Simulation summary

Calculations on initially clean bixbyite Y2O3(111) with 0.5 O atoms per nm² each replaced by 2 Br (surface area of 1.94 nm² per cell) with r²SCAN+rVV10 (remark: from a provisional projection) yield a mean Br-Y ICOHP (added Br bonded to 3 Y) of -2.11 eV and a mean Br-Y bond order ICOBI (added Br bonded to 3 Y) of 0.33.